First-principles data

PET-OMat-S (machine-learned potential) gives BaCaCoN2 (space group C2/m) a formation energy of -0.6 eV per atom.